Calculated properties

1. LiCuTe(100) (F-43m): r2SCAN+rVV10 surface energy per unit area 0.8 J/m^2
2. Ta2MoN5 (Pnn2): r²SCAN volume 13 A^3/atom
3. LiZn2CoMn2O8 (C222_1): r2SCAN+U volume 10 A^3/atom
4. Cu2Co3O5 (R3m): r2SCAN+U computed bandgap 1.4 eV
5. La2Ni17 (P6/mmm), double counting: fixed, bands: r2scan, kelvin: 600: r2SCAN+DMFT at 600 K with a fixed double counting, paramagnetic Eg (DMFT, paramagnetic) 0.0 eV, largest long-lived local moment of the paramagnet along a single axis from dynamical mean-field theory 0.40 μ_B
6. Mg2Fe2O5 (P-3m1): r²SCAN formation enthalpy -2.2 eV atom⁻¹
7. PaNi (P2_1/m): r²SCAN formation enthalpy -0.3 eV atom⁻¹
8. LiPtPb (F-43m): a learned potential, on a structure that the potential relaxed and DFT didn't volume of the MLFF-optimized structure without DFT optimization 20.33 A^3/atom, ΔEf with both energy and relaxation from an ML potential instead of DFT -0.268 eV atom⁻¹, MLIP energy above competing phases (MLIP-relaxed structure, no DFT relaxation) 107 meV atom⁻¹
9. K3LiGe4 (Pnma): mBJ computed mBJ band gap indirectness (E_dir − Eg) 0.00 eV
10. Ga2RuO5 (C2/c): r²SCAN maximum local moment m_max 0.92 μ_B, magnetisation μ0M 0.00 T, abs(P(EF)) 0.00 %
11. GeNbO4 (Pna2_1): r²SCAN density ρ 5.38 g/cm3, decomposition energy (negative if stable) 71 meV atom⁻¹, crystal binding energy relative to isolated atoms 5.91 eV atom⁻¹
12. Ga2Al3O8 (C2/m): r²SCAN density ρ 4.57 g/cm3, decomposition energy (negative if stable) 93 meV atom⁻¹, crystal binding energy relative to isolated atoms 5.62 eV atom⁻¹, DOS(EF) 0.25 per eV per atom
13. Y2GeTe4 (C222): r2SCAN+rVV10 net magnetization 0.0 Bohr magnetons per atom
14. L1₁-ordered PtCu: r²SCAN G 82 GPa, modulus of elasticity 218 GPa
15. Na2ZrS3 (C2/m): r2SCANh net magnetization 0.0 Bohr magnetons per atom
16. Cr3Mn2(105) (I4/mmm): r2SCAN+rVV10 electron work function 4.8 eV
17. LaCuSiTe4 (P2/c): r2SCAN+rVV10 net magnetization 0.0 Bohr magnetons per atom
18. MgHfAl (Cmcm): r²SCAN net magnetization 0.0 Bohr magnetons per atom
19. SrC2 (Pa-3): diffusion Monte Carlo on cohesion (with LDA's fixed nodes, against r2SCAN+rVV10) DMC correction to E_coh -0.15 eV atom⁻¹
20. Cr3SiP2 (Pnma), compare: mixture: RPBE against the same mixture RPBE formation energy with respect to the mixture of competing phases 54 meV atom⁻¹
21. MgMn2Pd3 (P2/m): r²SCAN maximum local moment m_max 4.15 μ_B, magnetisation μ0M 0.00 T, abs(P(EF)) 0.00 %, ferromagnetic stabilization energy relative to the lowest competing magnetic order -113 meV per magnetic atom
22. C4N5S3 (P-1): r2SCAN+rVV10 density ρ 2.19 g/cm3, decomposition energy (negative if stable) 356 meV atom⁻¹, crystal binding energy relative to isolated atoms 4.99 eV atom⁻¹
23. FeRuP3 (C222_1): r2SCAN+rVV10 density ρ 5.79 g/cm3, crystal binding energy relative to isolated atoms 4.79 eV atom⁻¹
24. LaSi3As5 (P-1): r2SCAN+rVV10 formation enthalpy -0.4 eV atom⁻¹
25. Ba2CaMnSe4 (Pnma): r²SCAN maximum local moment m_max 4.10 μ_B, magnetisation μ0M 0.00 T, ferromagnetic stabilization energy relative to the lowest competing magnetic order -59 meV per magnetic atom
26. VPdAu(013) (Imm2): r²SCAN surface energy per unit area 1.6 J/m^2
27. HfZrMn4 (R3m): r²SCAN G 86 GPa, modulus of elasticity 184 GPa
28. Ba2SnO3 (P6_3/mcm): r²SCAN net magnetization 0.0 Bohr magnetons per atom
29. NiGaSbS4 (Pmc2_1): r2SCAN+rVV10 net magnetization 0.0 Bohr magnetons per atom
30. Ba2AgAu6 (C2): r²SCAN volume 25 A^3/atom
31. YCuNiS4 (P3m1): r2SCAN+rVV10 density ρ 4.28 g/cm3, crystal binding energy relative to isolated atoms 4.67 eV atom⁻¹
32. Cr2Co4P3 (P-6): r²SCAN incompressibility 195 GPa